Simulation summary

r2SCAN+rVV10 predicts that Cs6SCl2 in Pnnm has a shortest Cs–S bond length of 3.36 Å and a shortest Cs–Cl bond length of 3.48 Å.
r2SCAN gives Ni4LuB in P6/mmm a boron electric field gradient (Vzz) of -0.66 ×10²¹ V/m², an electric field gradient asymmetry η at the boron nucleus of 0.00, a B quadrupolar coupling constant CQ (absolute value) of 0.648 MHz and a highest nuclear quadrupole resonance frequency of boron of 0.324 MHz.
r2SCAN shifted to the HSE06 gap gives AgSb2O6 in C2/m a nb(589 nm) of 2.80, a n at 589 nm along the indicatrix axis 40° from the crystallographic c axis of 3.39 and an index of refraction at 589 nm along a principal axis tilted 46° from a of 6.58.
r2SCAN+rVV10 gives Mo2RbO2F9 in P2/c a mean net atomic charge of Rb from Bader analysis of 0.94 e, a mean net atomic charge of Mo from Bader analysis of 3.06 e, a mean net atomic charge of O from Bader analysis of -0.69 e and a mean net atomic charge of F from Bader analysis of -0.63 e.
r2SCAN + SOC predicts that C5H8NO3PS in P21/c has a spin splitting of the valence band of 0.00 meV, a valence-band spin-splitting constant of 0.00 eV Å, a spin splitting of the conduction band of 0.00 meV and a CB spin-splitting coefficient α of 0.00 eV Å.
HSE06 predicts that SnCeRb2Te4 in P2/m has a computed Eg of 0.00 eV.
r2SCAN+rVV10 predicts that AlIn2MnSe6 in C2/c has a saturation magnetization of 0.19 T and a spin polarization ratio at the Fermi level of 100 %.
r2SCAN+rVV10 gives BeFr2Te2 in Ibam a francium electric field gradient (Vzz) of -10.9 ×10²¹ V/m², an electric field gradient asymmetry η at the francium nucleus of 0.61, a beryllium electric field gradient (Vzz) of -0.056 ×10²¹ V/m², an electric field gradient asymmetry η at the beryllium nucleus of 0.85, a Be quadrupolar coupling constant CQ (absolute value) of 0.071 MHz and a highest nuclear quadrupole resonance frequency of beryllium of 0.040 MHz.